Crystal & Space group & Functional & Remark & E$_f$ [eV/atom] \\
\hline
Ni3AgCuAl3 & Pmm2 & TM & - & -0.2 \\
Mg$_2$AlNbO$_6$ & Fm-3m & LDA & - & -2.8 \\
Zr$_2$VW$_3$ & P4/mmm & HSE06 & - & 0.3 \\
La$_3$CuTiS$_7$ & P6$_3$ & PBEsol & - & -1.8 \\
Ta2ReS2Se4 & P3m1 & r²SCAN+D3(BJ) & - & -0.7 \\
Ir$_2$RhTe$_8$ & P-1 & rMS-RPBEl & doubtful: it includes the strain energy of another functional's geometry & -0.3 \\
SnTiSe3Te & Cm & r²SCAN+rVV10 & - & -0.7 \\
Ca4RhGa3 & Pmm2 & PET-MAD-S 1.6 (machine-learned potential) & - & -0.5 \\
AlGaBr6 & Fm-3m & PBEsol & - & -0.8 \\
Zr$_4$Ti$_2$WBi & Amm2 & r2SCAN & - & 0.0 \\
MgYCu2 & Fm-3m & RPA@r²SCAN & doubtful: it includes the strain energy of another functional's geometry & -0.2 \\
Pb2GeSiP4 & I-4 & PET-OMat-S (machine-learned potential) & - & 0.0 \\